Computed values

We ran DFT (PBE) on orthorhombic Hf₃NbO₈ (Amm2, no. 38) and found that its lattice parameter a is 3.596 Å, its b is 7.190 Å, its c is 10.45 Å, its density is 9.294 g/cm³, its mean distance to the closest neighbouring atom is 2.054 Å and its shortest bond length from O to its first coordination sphere is 2.023 Å.
We ran DFT (LDA) on trigonal ordered MoSe₀.₅Te₁.₅ (P3m1, no. 156) (uniaxial [112̄0] strain of +1.5%) and found that its calculated Eg^dir is 0.908 eV.